We ran r2SCAN+rVV10 on a surface O atom (bonded to 3 Zr, and to Hf of the adsorbate; 0.2 Å below the adsorbate-free surface's top heavy atom) beside the adsorbed product of the step HfCl4 → HfCl3* + Cl* on clean monoclinic ZrO2(-111) surface (adsorbate coverage of 0.75 per nm²) (remark: the product may have lower forms) and found that its O-Zr bond length (min) is 2.15 Å, its O-Zr bond length (max) is 2.55 Å and its oxygen–hafnium bond distance to the adsorbate is 2.01 Å.